Crystal; Space group; System; Method; Volume per atom [Å³/atom]
Ce3ZrO8; P4/mmm; input structure in space group P4/mmm; DFT (PBEsol); 12.5